Simulation summary

WC run on cubic ordered Sr0.25Ca0.75 (space group Pm-3m) (remark: doubtful: it includes the strain energy of another functional's geometry) finished: mixing enthalpy (reference states: Ca and Sr, both in space group Fm-3m) = 12.61 meV atom⁻¹